Sr3CaHf4O12 [Pm]
functional: r2SCAN
modulus of elasticity in shear: 96.8 GPa
Young modulus: 243 GPa
Poisson ratio (ν): 0.26
density ρ: 7.48 g cm⁻³
inverse volume compressibility: 167 GPa
universal anisotropy: 0.04